We ran r²SCAN+rVV10 on SiH2I2 adsorbed on methylated a-SiO2 (SiOCH model) with 2.8 Si-CH3 and 1.4 OH per nm² (1.45 nm² cell) (remark: not checked against measurements; one patch of a glass that a learned potential made; the slab may have a lower form) and found that its molecular adsorption energy (negative if bound) is -0.56 eV.
We ran r²SCAN with a full core hole on an O atom (neighbours In at 2.05 Å (which has 6 O), In at 2.07 Å (5 O), In at 2.09 Å (6 O)) in a-InGaZnO (In:Ga:Zn = 3:1:1) (defect-free, quenched sample 2, 1 eV broadening, energy scale calibrated to ZnO's measured peak) (remark: such values missed their lab check; a learned potential made the glass) and found that its photon energy at which the O K-edge absorption cross section first reaches 0.25 Mb is 531.38 eV, its O K-edge XAS centroid (528–548 eV) is 538.61 eV, its E_peak (O K-edge XAS, peak 1 of 3) is 533.0 eV, its position of the 2nd of 3 oxygen K-edge absorption peaks is 535.6 eV and its photon energy at the 3rd of 3 O K-edge absorption maxima is 538.0 eV.
When a 4-atom Cu cluster on Ge(100)-(2×1):H with one H on each dimer atom (unreacted with the surface) is calculated with rev-vdW-DF2 (remark: the same calculation in r2SCAN+rVV10 missed its lab check; may include a change of the surface itself; an atom lies within the surface; rests on an intact structure that is metastable against reacting with the surface; the flat form isn't level), the energy of the heaped or upright form less the flat-lying form is 0.19 eV.
When a Ga atom (bonded to 4 O at 1.79 to 1.91 Å) in a-InGaZnO4 (cooling rate 3 K/ps) (defect-free, quenched sample 2) is calculated with r²SCAN with semicore states (remark: such values missed their lab check; a learned potential made the glass; the sign means little, as η is near 1), the ⁷¹Ga quadrupolar coupling constant C_Q is 13.5 MHz.
We ran CCSD(T)//ωB97X-D3(BJ) on the gas-phase dissociative electron attachment e⁻ + InMe(SMe) → InMe + SMe⁻ (remark: not checked against measurements) and found that its 0 K thermochemical threshold energy is -0.29 eV.
We ran scalar-relativistic ωB97M-V on an isolated neutral Ge–Rb atom pair (lowest electronic state found, relative to the separate atoms) (remark: not checked against measurements) and found that its interatomic potential at 1.3 Å is 45.45 eV, its interatomic potential at 1.4 Å is 31.16 eV, its interatomic potential at 1.5 Å is 21.47 eV, its interatomic potential at 1.6 Å is 14.88 eV, its interatomic potential at 1.8 Å is 7.214 eV and its interatomic potential at 2 Å is 3.433 eV.
When a Mg_Al-B_Al pair in w-AlN (in its lowest form at each charge) is calculated with r2SCAN (remark: not checked against measurements), the relaxation volume of the defect with charge 0 is 0.4 Å³, the formation energy sensitivity to equibiaxial tensile strain in the (001) plane for the defect with charge 0, ∂E_form/∂ε is -44 meV/%, the dE_f/dε for uniaxial stress ∥ [100] (ε > 0 in tension, q = 0, min. over orientations) is -46 meV/% and the strain derivative of the defect formation energy for uniaxial stress along [100] (tensile strain positive), charge state 0, maximum over defect orientations is 44 meV/%.
We ran optB88-vdW//r²SCAN+rVV10 on the reaction Hhfac → hfac* + H* (by O-H scission; Hhfac = hexafluoroacetylacetone (enol)) on bare W(110) slab (1.13 nm² cell) (remark: not checked against measurements) and found that its reaction energy to the adsorbed products relative to the separated reactants (annealed surface) is -4.46 eV.
We ran rev-vdW-DF2//r²SCAN+rVV10 on HCl adsorbed on hydroxylated monoclinic HfO2(-111), with 2.3 terminal OH and 2.3 bridging OH per nm² (coverage 0.76 per nm², intact) (remark: not checked against measurements; at best metastable, as a reacted form is lower in r2SCAN+rVV10) and found that its adsorption energy, defined as E(adsorbate/surface) − E(surface) − E(free adsorbate) is -0.51 eV.
We ran r2SCAN on tetragonal Ag1 Hf2 (I4/mmm) and found that its cell parameter a is 3.206 Å and its cell parameter along the c axis is 11.940 Å.
When the S_O defect in rutile TiO2 (P42/mnm) is calculated with r²SCAN with HSE06 band edges (remark: an unsure finite-size correction), the ZPL (h⁺ capture at q = +5) is 2.64 eV, the relaxation energy for hole capture in charge state +5 is 2.03 eV, the mean phonon energy of the q → q + 1 hole-capture transition with q = +5 is 42 meV, the lower-bound Huang-Rhys factor for capture of a hole by the defect with charge +5 is 47.9 and the classical energy barrier for hole capture by multiphonon emission at charge +5 is 0.05 eV.
We ran LAK ΔSCF on r²SCAN geometries on a Ga atom (neighbours O at 1.86, 1.86, 1.96, 2.01 and 2.02 Å; nearest metal Ga at 2.81 Å; 2.97 Å from the defect) at interstitial H (charge +1; as a hydroxyl; nearest metals Ga at 2.4 Å, Ga at 2.5 Å, In at 2.7 Å, Ga at 2.8 Å and Ga at 3.0 Å) in a-In-Ga-O (cation ratio In:Ga = 1:5) (remark: not checked against measurements; a learned potential made the glass; without the cell's charged background, about 0.2 eV higher per unit of positive charge) and found that its Ga 2p core-level binding energy shift relative to the Ga average in the defect-free film is -0.13 eV.
We ran transition-state theory on r²SCAN+rVV10 on trimethoxy(propyl)silane adsorbed on bare Ru(0001) slab (1.01 nm² cell, gas at 10 Pa) and found that its log10 of the fractional coverage of physisorbed or chemisorbed intact molecules in equilibrium with the gas at 250 °C, not counting reactions is 0.0.
We ran RPBE on a single Cu adatom on Cu(100) with 1/4 ML of adsorbed Cl (remark: the same calculation in r2SCAN+rVV10 missed its lab check on metal adatoms; the added element's arrangement is assumed) and found that its adatom binding energy relative to the free atom (negative = bound) is -2.651 eV.
We ran rev-vdW-DF2 on the decomposition of SiHCl2* into SiCl2* and H* over the Mo/Si-terminated (110) facet of MoSi2 in its tetragonal phase (remark: not checked against measurements) and found that its reaction energy at infinite separation of the adsorbed species is 0.25 eV.
We ran RPBE ΔSCF on r²SCAN+rVV10 geometries on an N atom (in C2H6N; bonded to 2 C, and to Ti of the surface) of reacted Sn(NMe2)4 (split into C6H18N3Sn (on Ti) and C2H6N (on Ti)) on bare TiN (100) substrate (coverage 0.86 per nm²) (remark: its lab check passed, but had no case like this; other products may be lower) and found that its N 1s BE (vs. EF, one-point calibration to experiment) is 397.77 eV and its nitrogen 1s core-electron binding energy shift (ΔCEBE) from the same level in the substrate is 0.55 eV.
When the F_i defect in tetragonal BaTiO3 is calculated with r²SCAN with HSE06 band edges (remark: the perfect host is probably unstable at 0 K; a lower state may be missing; the host's gap is unsure; the carriers probably lie mostly on the host's atoms), the ε(+/-) − Ev is 2.35 eV and the Ec − ε(+/-) is 0.96 eV.
When the reaction SiHF* → SiF* + H* on Co/Si-terminated CoSi(100) is calculated with optB88-vdW//rev-vdW-DF2 (remark: not checked against measurements), the reaction energy at infinite separation of the adsorbed species is 0.19 eV.
We ran r²SCAN-D4/SMD//B3LYP-D4 on water-induced Si–H scission in Si(OH)F2-H under aqueous conditions (3 further explicit waters, in pure water, an alternative to the lowest path found, associative path) (remark: this method missed its lab check) and found that its free energy of activation ΔG_act (25 °C, max. rise from reactants or any prior minimum) is 56.4 kJ mol⁻¹.
When SiH3SiH2SiH2* on the Si-terminated RhSi(011) surface (MnP structure type, axes b < a < c) is calculated with rev-vdW-DF2, the minimum bond length from adsorbed-species silicon to surface rhodium is 2.33 Å, the shortest Si(adsorbate)–Si(surface) bond length is 2.51 Å, the minimum bond length from adsorbed-species hydrogen to surface silicon is 1.70 Å, the minimum bond length from adsorbed-species hydrogen to surface rhodium is 1.67 Å, the r_max(Si–H), adsorbate-internal bonds is 1.80 Å and the longest silicon-silicon bond length in the adsorbate is 2.65 Å.
When the gas-phase dissociative electron attachment e⁻ + Mo(EtCp)2 → Mo(EtCp)⁻ + EtCp is calculated with PBE0-D3(BJ)//ωB97X-D3(BJ) (remark: not checked against measurements), the 0 K thermochemical threshold energy is 4.43 eV.
We ran ωB97M-V/SMD//B3LYP-D4 with 12 explicit outer waters on the protolytic equilibrium [BF(OH)2(H2O)] ⇌ [BF(OH)3]⁻ + H⁺ in aqueous medium (remark: this method missed its lab check; the method's mean absolute error on like measurements is 1.6 log units) and found that its ionisation constant pKa at 25 °C is 3.3 and its ΔrG° at 25 °C is 18.9 kJ mol⁻¹.
We ran r²SCAN+rVV10 on the reaction F* + SiF3* → SiF4 (ligand's removal by a reducing agent's fragment; following SiF4 → SiF3* + F*; the grafted Si is bonded to three Mo of the surface) on unpassivated Mo(110) surface (1.12 nm² cell) and found that its transition-state interatomic distance of the Si–F bond made in the reaction is 1.90 Å, its length of the shortest of 3 scissile Si–Mo bonds in the TS geometry is 2.59 Å, its length of the longest of 3 scissile Si–Mo bonds in the TS geometry is 2.98 Å, its length of the shortest of 5 scissile F–Mo bonds in the TS geometry is 2.18 Å, its length of the longest of 5 scissile F–Mo bonds in the TS geometry is 3.81 Å and its lower limit of the transition-state imaginary frequency is 80 1/cm.
We ran r2SCAN on an O atom (bonded to 3 Ga; 3.41 Å from the defect) at interstitial H (charge +1; as a hydroxyl; nearest metals Zn at 2.3 Å, Zn at 2.4 Å, Zn at 2.5 Å, Zn at 2.8 Å and Zn at 3.2 Å) in a-Ga-Zn-O (cation ratio Ga:Zn = 1:1) (remark: not checked against measurements; a learned potential made the glass; without the cell's charged background, about 0.2 eV higher per unit of positive charge; with the core hole its sign may differ) and found that its initial-state O 1s core-level binding energy shift relative to the O average in the defect-free film is 0.30 eV and its initial-state O 1s core-level shift (CLS) from the same atom's binding energy in the pristine structure is 0.03 eV.
When the etch step (*Si)2(*SiH)SiH + CF2(g) → (*Si)2SiH-CF2-*SiH (CF2 inserting into the Si-Si dimer bond) on silicon (100)-(2×1) with a single hydrogen on each dimer atom (1.18 nm² cell) is calculated with HSE06-D3(BJ)//r²SCAN+rVV10 (remark: r2SCAN+rVV10 missed its lab check on barriers), the forward activation barrier starting from the adsorbed reactant is 0.58 eV, the TS energy relative to separated reactants is 0.42 eV, the Eb,rev is 2.83 eV and the overall activation energy, taken as the largest climb from any state to a later one is 0.58 eV.
When dissociative electron attachment to gas-phase WS2 yielding WS⁻ + S is calculated with ωB97M-V//ωB97X-D3(BJ) (remark: not checked against measurements; a ground state's spin is unsure), the 0 K thermochemical threshold energy is 3.40 eV.
When the transfer of one C atom from CH3C* to the Si/Ti-terminated C54-TiSi2(131) surface (axes a < b < c) to give CH3* and C* is calculated with harmonic transition-state theory on rev-vdW-DF2 (remark: this method missed its lab check on barriers; the surface itself rearranges), the log10 of the forward rate constant in s⁻¹ at 200 °C is -1.0, the log10 of the forward rate constant in s⁻¹ at 300 °C is 1.5, the log10 of the forward rate constant in s⁻¹ at 400 °C is 3.4 and the log₁₀(k_−1/s⁻¹), reverse step, per site with θ = 1 for each reacting adsorbate, T = 300 °C is 5.9.
We ran CCSD(T)//ωB97X-D3(BJ) on gaseous Mo(CO)(CNMe) (name: carbonyl(methyl isocyanide)molybdenum) (remark: not checked against measurements; a large triples correction; a ground state's spin is unsure) and found that its IP_ad is 5.63 eV.
We ran r²SCAN+rVV10 on one In atom on free-standing pristine monolayer GaSe (where it lands) and found that its Bader partial charge of indium is 0.53 e, its Hirshfeld spin population of In, N↑ − N↓ is 0.23 μ_B, its net magnetic moment (spin) is 1 μ_B and its r_min(In–Se) is 3.05 Å.
When interstitial O at the Σ5 (210)[001] symmetric tilt grain boundary in L12 Al3Sc (0.89 solute atoms per nm²) is calculated with r²SCAN + Landauer transport (remark: this method missed its lab check on pure metals' clean boundaries; may not be converged), the change in specific resistance relative to the clean grain boundary is 0.25 fΩ m², the resistance-area product is 1.79 fΩ m², the mean electron reflection probability is 50.7 % and the areal Landauer conductance is 0.2839 ×10¹⁵ S/m².
When amorphous Ta60Si15N25 (melt-quenched) is calculated with PBEsol (remark: a learned potential made the glass), the DOS(EF) is 0.46 states/(eV atom).
We ran scalar-relativistic ωB97M-V on an isolated neutral H–Sn atom pair (lowest electronic state found, relative to the separate atoms) (remark: not checked against measurements) and found that its interatomic potential at 0.6 Å is 67.38 eV, its interatomic potential at 0.7 Å is 41.20 eV, its interatomic potential at 0.8 Å is 25.60 eV, its interatomic potential at 0.9 Å is 15.56 eV, its interatomic potential at 1 Å is 8.942 eV and its interatomic potential at 1.1 Å is 4.556 eV.